Computed values

Compound, System, Functional, Remark, Result
F-43m SiGe host with gallium incorporated at 3.7% of the germanium lattice positions (8.7×10²⁰ cm⁻³), "ordered alloy, periodic array of neutral dopants, at the undoped r2SCAN lattice, no spin-orbit coupling", r²SCAN, not checked against measurements, "EF depth below EV (undoped host in the RBA, same hole density p) 0.328 eV; rigid-band density of states at the Fermi level of the undoped host at the same hole concentration 4.3e+21 per eV per cm³"
Fd-3m Si_(1−x)B_x with x = 0.781% (3.9×10²⁰ substitutional B atoms per cm³), "periodic array of neutral dopants, at the undoped r2SCAN lattice, no spin-orbit coupling", LAK on r²SCAN geometries, not checked against measurements, "EF depth below EV (undoped host in the RBA, same hole density p) 0.163 eV; rigid-band density of states at the Fermi level of the undoped host at the same hole concentration 3.7e+21 per eV per cm³"
Fd-3m Si_(1−x)In_x with x = 1.56% (7.7×10²⁰ substitutional In atoms per cm³), "periodic array of neutral dopants, at the undoped r2SCAN lattice, no spin-orbit coupling", HSE06 on r²SCAN geometries, not checked against measurements, "EF depth below EV (undoped host in the RBA, same hole density p) 0.254 eV; rigid-band density of states at the Fermi level of the undoped host at the same hole concentration 4.7e+21 per eV per cm³"
2H-MoSe2 (P63/mmc) with As on 1.56% of the Se sites (5.0×10²⁰ cm⁻³), "bulk layered crystal, periodic array of neutral dopants, at the undoped r2SCAN+rVV10 lattice, no spin-orbit coupling", r²SCAN on r²SCAN+rVV10 geometries, not checked against measurements; the sampled k-points may miss some valleys, εv − εF 0.206 eV; conduction band edge energy measured from the Fermi level 1.166 eV
F-43m InAs host with zinc incorporated at 3.7% of the indium lattice positions (6.6×10²⁰ cm⁻³), "periodic array of neutral dopants, at the undoped r2SCAN+rVV10 lattice, no spin-orbit coupling", HSE06 on r²SCAN geometries, not checked against measurements, εv − εF 0.213 eV; conduction band edge energy measured from the Fermi level 0.596 eV
F-43m SiGe host with gallium incorporated at 3.7% of the silicon lattice positions (8.7×10²⁰ cm⁻³), "ordered alloy, periodic array of neutral dopants, at the undoped r2SCAN lattice, no spin-orbit coupling", HSE06 on r²SCAN geometries, not checked against measurements, "EF depth below EV (undoped host in the RBA, same hole density p) 0.323 eV; rigid-band density of states at the Fermi level of the undoped host at the same hole concentration 4.3e+21 per eV per cm³"
V-doped 2H-MoS2 (P63/mmc) with 4.17% of Mo sites substituted (7.7×10²⁰ cm⁻³), "bulk layered crystal, periodic array of neutral dopants, at the undoped r2SCAN+rVV10 lattice, no spin-orbit coupling", TASK on r²SCAN+rVV10 geometries, not checked against measurements, "distance of EF below the VB edge (undoped host, equal number of holes, jellium countercharge) 0.399 eV"
2H-WSe2 (P63/mmc) with As on 6.25% of the Se sites (2.0×10²¹ cm⁻³), "bulk layered crystal, periodic array of neutral dopants, at the undoped r2SCAN+rVV10 lattice, no spin-orbit coupling", TASK on r²SCAN+rVV10 geometries, not checked against measurements, "EF depth below EV (undoped host in the RBA, same hole density p) 0.460 eV; rigid-band density of states at the Fermi level of the undoped host at the same hole concentration 1.1e+22 per eV per cm³"
"In-doped Si3Ge (P-4m2, 1.56% of Ge sites substituted, 1.9×10²⁰ cm⁻³)", "ordered alloy, periodic array of neutral dopants, at the undoped r2SCAN lattice, no spin-orbit coupling", LAK on r²SCAN geometries, not checked against measurements; the Fermi level is uncertain, εv − εF 0.099 eV; conduction band edge energy measured from the Fermi level 0.957 eV
"Ta-doped 2H-MoSe2 (P63/mmc, 12.5% of Mo sites substituted, 2.0×10²¹ cm⁻³)", "bulk layered crystal, periodic array of neutral dopants, at the undoped r2SCAN+rVV10 lattice, no spin-orbit coupling", HSE06 on r²SCAN+rVV10 geometries, not checked against measurements; the sampled k-points may miss some valleys, "distance of EF below the VB edge (undoped host, equal number of holes, jellium countercharge) 0.482 eV"
"SiC (polytype 3C, space group F-43m, dopant Ga, Si-site dopant occupancy 3.12%, concentration 1.5×10²¹ cm⁻³)", "periodic array of neutral dopants, at the undoped r2SCAN lattice, no spin-orbit coupling", TASK on r²SCAN geometries, not checked against measurements, "EF depth below EV (undoped host in the RBA, same hole density p) 0.166 eV; rigid-band density of states at the Fermi level of the undoped host at the same hole concentration 1.3e+22 per eV per cm³"
2H-MoSe2 (P63/mmc) with P on 1.56% of the Se sites (5.0×10²⁰ cm⁻³), "bulk layered crystal, periodic array of neutral dopants, at the undoped r2SCAN+rVV10 lattice, no spin-orbit coupling", r²SCAN on r²SCAN+rVV10 geometries, not checked against measurements, "EF depth below EV (undoped host in the RBA, same hole density p) 0.240 eV; rigid-band density of states at the Fermi level of the undoped host at the same hole concentration 3.3e+21 per eV per cm³"
2H-MoSe2 (P63/mmc) with Ta on 2% of the Mo sites (3.2×10²⁰ cm⁻³), "bulk layered crystal, periodic array of neutral dopants, at the undoped r2SCAN+rVV10 lattice, no spin-orbit coupling", TASK on r²SCAN+rVV10 geometries, not checked against measurements, "distance of EF below the VB edge (undoped host, equal number of holes, jellium countercharge) 0.190 eV"
"Ta-doped 2H-MoS2 (P63/mmc, 12.5% of Mo sites substituted, 2.3×10²¹ cm⁻³)", "bulk layered crystal, periodic array of neutral dopants, at the undoped r2SCAN+rVV10 lattice, no spin-orbit coupling", HSE06 on r²SCAN+rVV10 geometries, not checked against measurements, "distance of EF below the VB edge (undoped host, equal number of holes, jellium countercharge) 0.745 eV"
InAs (F-43m) with Mg on 1.56% of the In sites (2.8×10²⁰ cm⁻³), "periodic array of neutral dopants, at the undoped r2SCAN+rVV10 lattice, no spin-orbit coupling", TASK on r²SCAN geometries, not checked against measurements, "distance of EF below the VB edge (undoped host, equal number of holes, jellium countercharge) 0.119 eV"
InAs (F-43m) with Cd on 3.7% of the In sites (6.6×10²⁰ cm⁻³), "periodic array of neutral dopants, at the undoped r2SCAN+rVV10 lattice, no spin-orbit coupling", TASK on r²SCAN geometries, not checked against measurements, "EF depth below EV (undoped host in the RBA, same hole density p) 0.210 eV; rigid-band density of states at the Fermi level of the undoped host at the same hole concentration 4.9e+21 per eV per cm³"
InAs (F-43m) at 6.25% Zn occupancy of the In site (1.1×10²¹ Zn atoms per cm³), "periodic array of neutral dopants, at the undoped r2SCAN+rVV10 lattice, no spin-orbit coupling", LAK on r²SCAN geometries, not checked against measurements, "EF depth below EV (undoped host in the RBA, same hole density p) 0.273 eV; rigid-band density of states at the Fermi level of the undoped host at the same hole concentration 6.5e+21 per eV per cm³"
Nb-doped 2H-WSe2 (P63/mmc) with 2% of W sites substituted (3.2×10²⁰ cm⁻³), "bulk layered crystal, periodic array of neutral dopants, at the undoped r2SCAN+rVV10 lattice, no spin-orbit coupling", LAK on r²SCAN+rVV10 geometries, not checked against measurements, "EF depth below EV (undoped host in the RBA, same hole density p) 0.207 eV; rigid-band density of states at the Fermi level of the undoped host at the same hole concentration 2.4e+21 per eV per cm³"
SiGe (F-43m) with In on 0.926% of the Si sites (2.2×10²⁰ cm⁻³), "ordered alloy, periodic array of neutral dopants, at the undoped r2SCAN lattice, no spin-orbit coupling", TASK on r²SCAN geometries, not checked against measurements, εv − εF 0.140 eV; conduction band edge energy measured from the Fermi level 1.193 eV
N-doped 2H-WS2 (P63/mmc) with 2.08% of S sites substituted (7.7×10²⁰ cm⁻³), "bulk layered crystal, periodic array of neutral dopants, at the undoped r2SCAN+rVV10 lattice, no spin-orbit coupling", r²SCAN on r²SCAN+rVV10 geometries, not checked against measurements, "distance of EF below the VB edge (undoped host, equal number of holes, jellium countercharge) 0.423 eV"
"In-doped Si3Ge (P-4m2, 2.08% of Ge sites substituted, 2.5×10²⁰ cm⁻³)", "ordered alloy, periodic array of neutral dopants, at the undoped r2SCAN lattice, no spin-orbit coupling", TASK on r²SCAN geometries, not checked against measurements, "distance of EF below the VB edge (undoped host, equal number of holes, jellium countercharge) 0.164 eV"
P-4m2 Si3Ge doped with 1.5×10²¹ cm⁻³ Al (12.5% of the Ge sites), "ordered alloy, periodic array of neutral dopants, at the undoped r2SCAN lattice, no spin-orbit coupling", r²SCAN, not checked against measurements, "distance of EF below the VB edge (undoped host, equal number of holes, jellium countercharge) 0.428 eV"
InAs (F-43m) at 6.25% Ge occupancy of the As site (1.1×10²¹ Ge atoms per cm³), "periodic array of neutral dopants, at the undoped r2SCAN+rVV10 lattice, no spin-orbit coupling", r²SCAN, not checked against measurements, εv − εF 0.249 eV; conduction band edge energy measured from the Fermi level 0.347 eV
F-43m SiGe host with indium incorporated at 1.56% of the germanium lattice positions (3.7×10²⁰ cm⁻³), "ordered alloy, periodic array of neutral dopants, at the undoped r2SCAN lattice, no spin-orbit coupling", r²SCAN, not checked against measurements, "EF depth below EV (undoped host in the RBA, same hole density p) 0.190 eV; rigid-band density of states at the Fermi level of the undoped host at the same hole concentration 3e+21 per eV per cm³"